Simulation summary

Compound	Space group	Case	Method	Remark	Result
Mn2Tm	P63/mmc	-	r2SCAN meta-GGA	-	density ρ 8.03 g cm⁻³; energy relative to competing phases 10 meV/atom; DOS at the Fermi level 0.73 per eV per atom
GaOSc4	Cmcm	(010) surface	r2SCAN meta-GGA	perhaps lowered by a distortion	specific surface energy 1.53 J m-2
Pd2Sc	Fddd	-	r2SCAN meta-GGA	-	net magnetization 0.00 μB per atom
fcc Co	-	-	r2SCAN meta-GGA	-	minimum plasma energy ħω_p over all directions 7.99 eV; highest Drude plasma frequency along any direction 7.99 eV; ħω_p,a 7.99 eV; plasma energy along the b direction 7.99 eV; plasma energy along the c direction 7.99 eV; root-mean-square band velocity at E_F 6.55 10⁵ m/s
In3AlP4	P-43m	-	strained cells' stresses (r2SCAN)	-	longitudinal elastic modulus (AMSET input) 124 GPa
3R-Cl2Zr	-	-	a model fitted to full electron-phonon transport (PBEsol, on bands fitted to HSE06's, with spin-orbit coupling)	not converged	optimised power factor S²σ for hole doping (directional mean, model calibrated on full matrix elements) 150 μW/(cm K²)
C2Nb2Zr	R-3m	(0001) surface	r2SCAN meta-GGA	-	specific surface energy 2.56 J m-2
Ba3Co2O9	R-3c	-	Boltzmann equation in r2SCAN	without scattering by spins	lattice thermal conductivity anisotropy ratio κ_max/κ_min at 300 K (BTE, r2SCAN) 1.39; minimum over directions of the lattice thermal conductivity κ_l at 300 K from r2SCAN Boltzmann transport 2.12 W/(m K); isotropic average of the lattice thermal conductivity at 300 K at the r2SCAN level 2.67 W/(m K)
Mg3Pd	P63/mmc	(0001) surface	r2SCAN meta-GGA	-	WF 3.33 eV
MgCdZn2Te4	I-42m	-	r2SCAN meta-GGA	-	density ρ 5.13 g cm⁻³; energy relative to competing phases 16 meV/atom; crystal binding energy relative to isolated atoms 2.53 eV atom⁻¹
Ca(SH)Br	P63mc	-	r2SCAN+rVV10	-	net magnetization 0.00 μB per atom
AgLa4Pt3	Pmm2	-	r2SCAN meta-GGA	-	E_form -1.02 eV atom⁻¹
Y2CuAl3	Cm	-	r2SCAN meta-GGA	-	density ρ 4.40 g cm⁻³; energy relative to competing phases 32 meV/atom; crystal binding energy relative to isolated atoms 4.32 eV atom⁻¹; DOS at the Fermi level 0.48 per eV per atom
AlInTe3	Cc	-	DD-r2SCANH with spin-orbit coupling	-	calculated bandgap energy 1.69 eV
Ca2CdS4Zn	I-42m	-	r2SCAN meta-GGA	-	atomic volume 26.3 Å³ per atom
Bi4O5I2	P21/c	(100) surface	r2SCAN+rVV10	may be polar	specific surface energy 0.76 J m-2
Pr2NdSi4	Immm	-	rev-vdW-DF2	-	density ρ 5.66 g cm⁻³; energy relative to competing phases 10 meV/atom; DOS at the Fermi level 0.44 per eV per atom
BaGa4O7	C2/c	temperature: 300	HSE06 hybrid DFT	-	lattice thermal conductivity along the c axis at 300 K (BTE, HSE06) 6.65 W/(m K)
BaLi2SiTe4	I-42m	-	HSE06 hybrid DFT	-	atomic volume 31.6 Å³ per atom
CuAl2-type NiTa2	-	-	r2SCAN+rVV10	-	net magnetization 0.00 μB per atom
Cd3ZnS4	P-43m	-	r2SCAN meta-GGA	-	density ρ 4.63 g cm⁻³; energy relative to competing phases 13 meV/atom; crystal binding energy relative to isolated atoms 2.90 eV atom⁻¹
BCa2FN2	Pnma	(110) surface	r2SCAN meta-GGA	-	specific surface energy 0.88 J m-2
elpasolite CuF6NaRb2	-	-	r2SCAN+U	-	calculated E_g^dir 2.54 eV; bandgap calculated with spin–orbit coupling (SOC) 2.50 eV
Pd2Si2Tb	I4/mmm	-	r2SCAN meta-GGA	-	bulk elastic modulus 143 GPa
BiCa2MnO6	P21/c	temperature: 300	HSE06 hybrid DFT	without scattering by spins	highest principal lattice thermal conductivity at 300 K from the Peierls–Boltzmann equation with the HSE06 hybrid functional 2.25 W/(m K); Tr(κ_L)/3 of the isotope-pure crystal at 300 K from the phonon Boltzmann equation with HSE06 2.15 W/(m K); phonon thermal conductivity along a at 300 K from the BTE with HSE06 force constants 2.05 W/(m K); lattice thermal conductivity along the b axis at 300 K from the Boltzmann transport equation with HSE06 2.20 W/(m K); lattice thermal conductivity along the c axis at 300 K (BTE, HSE06) 2.25 W/(m K)
WF6	Pnma	-	DD-r2SCANH with spin-orbit coupling	-	E_g^dir − E_g (DD-r2SCANH) 0.00 eV
BSe3Y4	R-3m	-	r2SCAN+rVV10	-	E_form -1.61 eV atom⁻¹
CuNi4S8	F-43m	-	r2SCAN meta-GGA	-	shear elastic modulus 40 GPa
Cr3O24Ta8	P2/m	-	r2SCAN+U	-	density ρ 8.14 g cm⁻³; energy relative to competing phases 30 meV/atom; DOS at the Fermi level 0.04 per eV per atom
NaLaSe4	P4/nbm	-	r2SCAN's bands fitted to HSE06's (with spin-orbit coupling)	-	HSE06+SOC band gap of the bands used 1.44 eV
CdMg2O3	P-3m1	-	HSE06 hybrid DFT	-	atomic volume 10.5 Å³ per atom
Y3Pd2	R-3	-	DFT (PBEsol)	-	logarithmic average phonon frequency ω_log 8.5 meV; intrinsic London penetration depth 133 nm; clean-limit coherence length 81 nm; spread of SC gap Δ(k) over the FS 22 %; product λ⟨ω²⟩ of EPC constant and mean square phonon frequency 79 meV²